Computed values

When HfCl4 adsorbed on a full inhibitor layer of aniline (bound by aniline + OH* → C6H6N* + H2O; 4.3 per nm²), less one molecule per cell, on amorphous InGaZnO4 with 6.9 OH/nm² (supercell area of 1.16 nm²) is calculated with r2SCAN+rVV10 (remark: one patch of a glass that a learned potential made; the slab has a lower form), the shortest distance from the molecule's Cl to the surface's H is 2.27 Å, the shortest distance from the molecule's Hf to the surface's O is 2.19 Å, the height of the precursor's Hf above the undisturbed layer's top heavy atom is -1.0 Å and the net Bader charge of the adsorbed molecule is -0.11 e. We ran r2SCAN+rVV10 on MoCl5 adsorbed on a full inhibitor layer of butylsilane (bound by SiH3(nBu) + H* → SiC4H11* + H2; 2.7 per nm²) on amorphous Al2O3 with 7.2 OH per nm² (1.11 nm² cell) (remark: one patch of a glass that a learned potential made; the slab has a lower form) and found that its shortest distance from the molecule's Cl to the surface's H is 2.37 Å, its shortest distance from the molecule's Mo to the surface's O is 2.25 Å, its height of the precursor's Mo above the undisturbed layer's top heavy atom is -3.7 Å and its net Bader charge of the adsorbed molecule is -0.15 e. We ran r2SCAN+rVV10 on dichlorobis(cyclopentadienyl)hafnium adsorbed on amorphous HfO2 with 6.7 OH/nm² (supercell area of 1.19 nm²) (remark: one patch of a glass that a learned potential made) and found that its shortest distance from the molecule's Cl to the surface's H is 2.49 Å and its net Bader charge of the adsorbed molecule is 0.00 e. When HfCl4 adsorbed on a full inhibitor layer of trimethoxy(propyl)silane (bound by Si(nPr)(OMe)3 + H* → SiC5H13O2* + CH4O; 1.8 per nm²), less one molecule per cell, on TiN(111), with a full layer of O in the places of the next N, and H on one O in three (1.62 nm² cell) is calculated with r2SCAN+rVV10, the shortest distance from the molecule's Cl to the surface's H is 1.95 Å, the shortest distance from the molecule's Hf to the surface's O is 2.00 Å, the height of the precursor's Hf above the undisturbed layer's top heavy atom is -1.4 Å and the net Bader charge of the adsorbed molecule is -0.14 e. When PCl3 adsorbed on dried amorphous SiO2 with 1.4 × 10¹⁴ free OH/cm² and strained, exposed surface Si (supercell area of 1.45 nm²) is calculated with r2SCAN+rVV10 (remark: one patch of a glass that a learned potential made; the slab has a lower form), the shortest distance from the molecule's Cl to the surface's H is 2.58 Å and the net Bader charge of the adsorbed molecule is 0.02 e. When MoCl5 adsorbed on a full inhibitor layer of hexafluoroacetylacetone (enol) (bound by Hhfac + NH2* → C5HO2F6* + NH3; 1.7 per nm²), less one molecule per cell, on amorphous Si3N4 with 4.3 NH2 and 4.3 NH per nm² (1.16 nm² cell) is calculated with r2SCAN+rVV10 (remark: one patch of a glass that a learned potential made; the slab has a lower form), the shortest distance from the molecule's Cl to the surface's H is 2.37 Å, the shortest distance from the molecule's Mo to the surface's N is 2.27 Å, the height of the precursor's Mo above the undisturbed layer's top heavy atom is -1.2 Å and the net Bader charge of the adsorbed molecule is -0.18 e. We ran r2SCAN+rVV10 on MoCl5 adsorbed on a full inhibitor layer of bis(dimethylamino)dimethylsilane (bound by SiMe2(NMe2)2 + H* → SiC4H12N* + C2H7N; 3.1 per nm²), less one molecule per cell, on amorphous Ta2O5 with 4.7 OH/nm² (supercell area of 1.27 nm²) (remark: one patch of a glass that a learned potential made; the adsorbed precursor is ionized, so this holds only at about one per cell; the slab has a lower form) and found that its shortest distance from the molecule's Cl to the surface's H is 2.03 Å, its height of the precursor's Mo above the undisturbed layer's top heavy atom is 0.2 Å and its net Bader charge of the adsorbed molecule is -0.58 e. When MoO2Cl2 adsorbed on a full inhibitor layer of acetylacetone (enol) (bound by Hacac + OH* → C5H7O2* + H2O; 2.0 per nm²), less one molecule per cell, on amorphous TiO2 with 4.1 OH per nm² (1.46 nm² cell) is calculated with r2SCAN+rVV10 (remark: a better pose may have been missed; one patch of a glass that a learned potential made), the shortest distance from the molecule's Cl to the surface's H is 2.57 Å, the shortest distance from the molecule's O to the surface's Ti is 2.14 Å, the shortest distance from the molecule's Mo to the surface's O is 2.15 Å, the height of the precursor's Mo above the undisturbed layer's top heavy atom is -1.0 Å and the net Bader charge of the adsorbed molecule is -0.12 e. We ran r2SCAN+rVV10 on MoCl5 adsorbed on a full inhibitor layer of acetylacetone (enol) (bound by Hacac + OH* → C5H7O2* + H2O; 3.0 per nm²) on hydroxylated (-111) surface of monoclinic ZrO2, with 4.5 bridging OH groups per nm² (supercell area of 1.33 nm²) (remark: the adsorbed precursor is ionized, so this holds only at about one per cell) and found that its shortest distance from the molecule's Cl to the surface's H is 2.45 Å, its height of the precursor's Mo above the undisturbed layer's top heavy atom is 1.1 Å and its net Bader charge of the adsorbed molecule is -0.43 e.